CoAuSn (I4/mmm, tetragonal) was studied in MACE-MPA-0 (machine-learned potential), where its G<sub>VRH</sub> equals 21.03 GPa, its E<sub>VRH</sub> equals 58.62 GPa, its stiffness matrix element C11 equals 129.7 GPa, its stiffness matrix element C12 equals 52.24 GPa, its stiffness matrix element C13 equals 82.91 GPa and its stiffness matrix element C33 equals 147.1 GPa.

Within PET-MAD-S 1.6 (machine-learned potential), BeSn2ZnTe4 (C2/m) is found to have a G<sub>VRH</sub> of 21.91 GPa, an E<sub>VRH</sub> of 57.13 GPa, a VRH Poisson's ratio of 0.303, a longitudinal sound velocity v<sub>l</sub> (polycrystalline) of 3.466 km/s, a speed of sound (shear waves, polycrystal) of 1.841 km/s and a Debye temperature from elastic wave velocities of 205.7 K.

LiZrRhSi (F-43m, cubic) was studied in PET-MAD-S 1.6 (machine-learned potential), where its G<sub>VRH</sub> equals 53.94 GPa, its E<sub>VRH</sub> equals 142.9 GPa, its stiffness matrix element C11 equals 180.0 GPa, its stiffness matrix element C12 equals 113.5 GPa, its stiffness matrix element C44 equals 74.64 GPa and its VRH Poisson's ratio equals 0.325.

NaSnAlF<sub>6</sub> (P1, triclinic) was studied in PET-MAD-S 1.6+D3(BJ) (machine-learned potential) (remark: doubtful: it relaxed to a cell whose proportions differ from the given one's by over 8%), where its G<sub>VRH</sub> equals 16.10 GPa, its E<sub>VRH</sub> equals 40.34 GPa, its VRH Poisson's ratio equals 0.253, its longitudinal sound velocity v<sub>l</sub> (polycrystalline) equals 3.470 km/s, its speed of sound (shear waves, polycrystal) equals 1.997 km/s and its Debye temperature from elastic wave velocities equals 281.4 K.

Within PBEsol, NaLu<sub>2</sub>NbO<sub>6</sub> (R3, rhombohedral) is found to have a G<sub>VRH</sub> of 56.19 GPa, an E<sub>VRH</sub> of 143.9 GPa, a stiffness matrix element C11 of 218.0 GPa, a stiffness matrix element C12 of 103.6 GPa and a stiffness matrix element C13 of 54.91 GPa.

Ge<sub>5</sub>SSe<sub>3</sub>Te (R3m, rhombohedral) was studied in PET-OMAD-S (machine-learned potential), where its G<sub>VRH</sub> equals 25.34 GPa, its E<sub>VRH</sub> equals 63.64 GPa, its stiffness matrix element C11 equals 98.71 GPa, its stiffness matrix element C12 equals 28.49 GPa, its stiffness matrix element C13 equals 31.69 GPa and its stiffness matrix element C33 equals 42.66 GPa.

Sn<sub>6</sub>STe<sub>5</sub> (P-3m1, trigonal) was studied in PBEsol, where its G<sub>VRH</sub> equals 30.42 GPa, its E<sub>VRH</sub> equals 75.60 GPa, its stiffness matrix element C11 equals 88.35 GPa, its stiffness matrix element C12 equals 23.11 GPa, its stiffness matrix element C13 equals 37.15 GPa and its stiffness matrix element C33 equals 69.32 GPa.

Within PET-MAD-S 1.6 (machine-learned potential), RuCu<sub>2</sub>Al<sub>2</sub> (P3m1, trigonal) is found to have a G<sub>VRH</sub> of 48.21 GPa, an E<sub>VRH</sub> of 128.4 GPa, a stiffness matrix element C11 of 192.1 GPa, a stiffness matrix element C12 of 104.0 GPa, a stiffness matrix element C13 of 71.17 GPa and a stiffness matrix element C33 of 269.9 GPa.

Y<sub>2</sub>Zn<sub>6</sub>Sn (P-3m1, trigonal) was studied in PET-MAD-S 1.6 (machine-learned potential), where its G<sub>VRH</sub> equals 26.74 GPa, its E<sub>VRH</sub> equals 71.65 GPa, its stiffness matrix element C11 equals 103.6 GPa, its stiffness matrix element C12 equals 55.85 GPa, its stiffness matrix element C13 equals 58.16 GPa and its stiffness matrix element C33 equals 120.8 GPa.

NbTa<sub>2</sub> (Fd-3m, cubic) was studied in SevenNet-0 (machine-learned potential), where its G<sub>VRH</sub> equals 32.32 GPa, its E<sub>VRH</sub> equals 90.93 GPa, its stiffness matrix element C11 equals 204.7 GPa, its stiffness matrix element C12 equals 141.3 GPa, its stiffness matrix element C44 equals 32.73 GPa and its maximum zone-centre phonon frequency ω<sub>max</sub> of the modelled cell equals 149.9 1/cm.

Within PET-MAD-S 1.6 (machine-learned potential), InBiTe<sub>2</sub> (R3m, rhombohedral) is found to have a G<sub>VRH</sub> of 14.60 GPa, an E<sub>VRH</sub> of 37.70 GPa, a stiffness matrix element C11 of 44.37 GPa, a stiffness matrix element C12 of 19.88 GPa, a stiffness matrix element C13 of 21.89 GPa and a stiffness matrix element C33 of 56.87 GPa.

Within SevenNet-l3i5 (machine-learned potential), BaFeO6Se (P312) is found to have a G<sub>VRH</sub> of 33.41 GPa, an E<sub>VRH</sub> of 88.62 GPa, a stiffness matrix element C11 of 157.2 GPa, a stiffness matrix element C12 of 81.66 GPa, a stiffness matrix element C13 of 50.87 GPa and a stiffness matrix element C33 of 108.3 GPa.

Within PET-OMAD-S+D3(BJ) (machine-learned potential), Sn<sub>4</sub>SiS<sub>4</sub>Se<sub>6</sub> (P3m1, trigonal) is found to have a G<sub>VRH</sub> of 23.06 GPa, an E<sub>VRH</sub> of 58.84 GPa, a stiffness matrix element C11 of 118.2 GPa, a stiffness matrix element C12 of 41.70 GPa, a stiffness matrix element C13 of 25.84 GPa and a stiffness matrix element C33 of 38.68 GPa.

Within optB88-vdW, LaHCl<sub>2</sub> (R3m, rhombohedral) is found to have a G<sub>VRH</sub> of 18.63 GPa, an E<sub>VRH</sub> of 46.29 GPa, a stiffness matrix element C11 of 99.64 GPa, a stiffness matrix element C12 of 25.92 GPa, a stiffness matrix element C13 of 12.09 GPa and a stiffness matrix element C33 of 27.14 GPa.

Within SevenNet-l3i5 (machine-learned potential), CsNaMg2Sb2 (P-3m1) is found to have a G<sub>VRH</sub> of 8.13 GPa, an E<sub>VRH</sub> of 20.97 GPa, a stiffness matrix element C11 of 35.82 GPa, a stiffness matrix element C12 of 16.44 GPa, a stiffness matrix element C13 of 11.76 GPa and a stiffness matrix element C33 of 15.44 GPa.

ordered SnSe<sub>0.8</sub>Te<sub>0.2</sub> (Immm, orthorhombic) was studied in PBEsol, where its G<sub>VRH</sub> equals 27.65 GPa, its E<sub>VRH</sub> equals 70.77 GPa, its VRH Poisson's ratio equals 0.280, its longitudinal sound velocity v<sub>l</sub> (polycrystalline) equals 3.781 km/s, its speed of sound (shear waves, polycrystal) equals 2.091 km/s and its Debye temperature from elastic wave velocities equals 230.6 K.

Within MACE-MPA-0 (machine-learned potential), TiMo<sub>5</sub>Ge<sub>2</sub> (P-4m2, tetragonal) is found to have a G<sub>VRH</sub> of 106.7 GPa, an E<sub>VRH</sub> of 279.6 GPa, a stiffness matrix element C11 of 445.7 GPa, a stiffness matrix element C12 of 168.9 GPa, a stiffness matrix element C13 of 150.6 GPa and a stiffness matrix element C33 of 388.5 GPa.

Within MACE-MPA-0 (machine-learned potential), AgCu<sub>2</sub>Ga (P4/mmm, tetragonal) is found to have a G<sub>VRH</sub> of 24.31 GPa, an E<sub>VRH</sub> of 67.96 GPa, a stiffness matrix element C11 of 150.6 GPa, a stiffness matrix element C12 of 70.96 GPa, a stiffness matrix element C13 of 110.4 GPa and a stiffness matrix element C33 of 117.5 GPa.

Within MACE-MPA-0 (machine-learned potential), CaNiRuSi<sub>2</sub> (I-4m2, tetragonal) is found to have a G<sub>VRH</sub> of 56.44 GPa, an E<sub>VRH</sub> of 144.3 GPa, a stiffness matrix element C11 of 180.9 GPa, a stiffness matrix element C12 of 69.27 GPa, a stiffness matrix element C13 of 78.16 GPa and a stiffness matrix element C33 of 162.3 GPa.

Within PBEsol, GeOP2Ti (Cc) (remark: doubtful: this method may have relaxed the cell to another structure than the given one) is found to have a G<sub>VRH</sub> of 15.76 GPa and an E<sub>VRH</sub> of 36.20 GPa.

Within PET-OMAD-S (machine-learned potential), Ag<sub>3</sub>Ga (P-6m2, hexagonal) is found to have a G<sub>VRH</sub> of 22.12 GPa, an E<sub>VRH</sub> of 61.90 GPa, a stiffness matrix element C11 of 130.1 GPa, a stiffness matrix element C12 of 96.62 GPa, a stiffness matrix element C13 of 81.23 GPa and a stiffness matrix element C33 of 144.0 GPa.

Within SevenNet-l3i5+D3(BJ) (machine-learned potential), SrSn2N2 (R-3m) (remark: doubtful: it relaxed to a cell whose proportions differ from the given one's by over 8%) is found to have a G<sub>VRH</sub> of 18.16 GPa, an E<sub>VRH</sub> of 50.27 GPa, a stiffness matrix element C11 of 123.4 GPa, a stiffness matrix element C12 of 51.66 GPa, a stiffness matrix element C13 of 46.75 GPa and a stiffness matrix element C33 of 111.8 GPa.

Within PET-OMat-S (machine-learned potential), Rb<sub>2</sub>ScCl<sub>5</sub> (P4/mmm, tetragonal) is found to have a G<sub>VRH</sub> of 4.19 GPa, an E<sub>VRH</sub> of 11.18 GPa, a stiffness matrix element C11 of 19.29 GPa, a stiffness matrix element C12 of 2.02 GPa, a stiffness matrix element C13 of 4.88 GPa and a stiffness matrix element C33 of 50.43 GPa.

Within optB88-vdW, BaSrAsI (R3m, rhombohedral) is found to have a G<sub>VRH</sub> of 17.02 GPa, an E<sub>VRH</sub> of 42.55 GPa, a stiffness matrix element C11 of 54.20 GPa, a stiffness matrix element C12 of 15.81 GPa and a stiffness matrix element C13 of 18.30 GPa.